Computed values

Crystal, Symmetry, System, Theory, Remark, Result
Co3 Ni4 Pt1, "P4/mmm, #123", -, PBE, -, density of electronic states g(E) within roughly 0.4 eV on either side of the Fermi level 1.274 states/eV per atom; degree of spin polarisation around E_F -65.41 %; highest spin moment of any atom 1.802 μB
ordered Hf0.5Zr0.5N, "P-3m1, #164", -, r2SCAN, -, density of electronic states g(E) within roughly 0.4 eV on either side of the Fermi level 0.241 states/eV per atom
rock-salt CdTe, Fm-3m, -, PBEsol, doubtful, density of electronic states g(E) within roughly 0.4 eV on either side of the Fermi level 0.366 states/eV per atom
Hf2S (dihafnium sulfide), "P63/mmc, #194", "chlorine-on-sulfur substitution (Cl_S), 1 out of 8", MS2, doubtful, density of electronic states g(E) within roughly 0.4 eV on either side of the Fermi level 0.479 states/eV per atom
Pt6ZnAl, P4/mmm, "Ge substituting for Al, 1 in 4", SCAN, -, density of electronic states g(E) within roughly 0.4 eV on either side of the Fermi level 0.556 states/eV per atom
Pt1 Se1 Te1, "P3m1, #156", "bromine-on-selenium substitution (Br_Se), 1 out of 9", PBE+D3(BJ), -, density of electronic states g(E) within roughly 0.4 eV on either side of the Fermi level 0.359 states/eV per atom
Zr2CN, P-6m2, "S substituting for N, 1 in 8", PBEsol, -, density of electronic states g(E) within roughly 0.4 eV on either side of the Fermi level 0.261 states/eV per atom
ordered Sn0.25Ge0.75, "P3m1, #156", "neutral vacant germanium site (Va_Ge) (site 2 of 9), 36-atom host supercell", revTPSS, -, density of electronic states g(E) within roughly 0.4 eV on either side of the Fermi level 0.230 states/eV per atom
ordered Sn0.5Si1.5GeC, "Pm, #6", -, r2SCAN+rVV10, -, density of electronic states g(E) within roughly 0.4 eV on either side of the Fermi level 0.177 states/eV per atom
Si4Ge3C, P-43m, "N substituting for Ge, 1 in 12", PBE, -, density of electronic states g(E) within roughly 0.4 eV on either side of the Fermi level 0.149 states/eV per atom
ordered Sr0.5Ba0.5NbO3, "P4/mmm, #123", "fluorine-on-oxygen substitution (F_O) (site 2 of 2), 16.7% F doping", LDA, -, density of electronic states g(E) within roughly 0.4 eV on either side of the Fermi level 0.347 states/eV per atom
Fe2 Ni1, "P-3m1, #164", "zinc-on-iron substitution (Zn_Fe), 1 out of 18", PBE, -, density of electronic states g(E) within roughly 0.4 eV on either side of the Fermi level 1.111 states/eV per atom; degree of spin polarisation around E_F -55.10 %; cell spin magnetic moment 49.93 μB; highest spin moment of any atom 2.583 μB
C1 N2 Nb1 Ti2, "Amm2, #38", -, PBEsol, doubtful: it relaxed to a cell whose proportions differ from the given one's by over 8%, density of electronic states g(E) within roughly 0.4 eV on either side of the Fermi level 0.370 states/eV per atom
Re1 S4 Sn1, "P-6m2, #187", "neutral vacant sulfur site (Va_S) (next to 3 Sn), 24-atom host supercell", PBE+D3(BJ), -, density of electronic states g(E) within roughly 0.4 eV on either side of the Fermi level 0.493 states/eV per atom
Bi2 Lu1 Pt2 Sc1, "R3m, #160", "silver-on-platinum substitution (Ag_Pt) (next to 4 Bi, 3 Lu and 1 Sc), 1 out of 8", r2SCAN, doubtful, density of electronic states g(E) within roughly 0.4 eV on either side of the Fermi level 0.188 states/eV per atom
PtMoTe4, P-6m2, "neutral Te vacancy (next to 3 Mo), 24-atom cell", rev-vdW-DF2, -, density of electronic states g(E) within roughly 0.4 eV on either side of the Fermi level 0.593 states/eV per atom
Fe3O4 (triiron tetraoxide), "I41/amd, #141", "gallium-on-iron substitution (Ga_Fe) (4-fold site), 1 out of 12", RPBE, not the ground state, density of electronic states g(E) within roughly 0.4 eV on either side of the Fermi level 0.757 states/eV per atom; degree of spin polarisation around E_F -46.14 %; cell spin magnetic moment 50.84 μB; highest spin moment of any atom 3.850 μB
Al1 As1 Ga2 N2, "P3m1, #156", "oxygen-on-nitrogen substitution (O_N) (next to 1 Al and 3 Ga), 12.5% O doping", PBE+SOC, doubtful, density of electronic states g(E) within roughly 0.4 eV on either side of the Fermi level 0.190 states/eV per atom
Fe2P-type Pt2Ge, -, -, PBEsol, -, density of electronic states g(E) within roughly 0.4 eV on either side of the Fermi level 0.232 states/eV per atom
Ag2 Al9 Cu1, "P4/mmm, #123", "silicon-on-aluminum substitution (Si_Al) (site 2 of 4), 1 out of 36", PBEsol, -, density of electronic states g(E) within roughly 0.4 eV on either side of the Fermi level 0.364 states/eV per atom
Al4 Ni1 Zn1, "I422, #97", "silver-on-zinc substitution (Ag_Zn), 1 out of 4", optB88-vdW, -, density of electronic states g(E) within roughly 0.4 eV on either side of the Fermi level 0.382 states/eV per atom
Ag3 Li1, "I4/mmm, #139", "nickel-on-silver substitution (Ni_Ag) (site 1 of 2), 4.17% Ni doping", PBEsol, -, density of electronic states g(E) within roughly 0.4 eV on either side of the Fermi level 0.309 states/eV per atom
Au1 Cu1 Ni2 Sn4, "P2/m, #10", -, PBEsol, -, density of electronic states g(E) within roughly 0.4 eV on either side of the Fermi level 0.425 states/eV per atom
NbWTe4, P-6m2, "neutral Te vacancy (next to 3 Nb), 24-atom cell", r2SCAN+rVV10, -, density of electronic states g(E) within roughly 0.4 eV on either side of the Fermi level 0.231 states/eV per atom